Formula  Theory  Remark  Area-specific resistance [fΩ m²]  Electron reflection coefficient R (mean) [%]  Ballistic Landauer conductance per unit area [×10¹⁵ S/m²]
Σ41 (540)[001] symmetric tilt grain boundary in rock-salt TiN  PBEsol + Landauer transport  the same calculation in r2SCAN missed its lab check on pure metals' clean boundaries; a lower structure may exist  0.625  43.9  0.7028
Σ25 (534)[11-2] symmetric tilt grain boundary in fcc Cu  r2SCAN + Landauer transport  this method missed its lab check  0.223  20.0  0.8968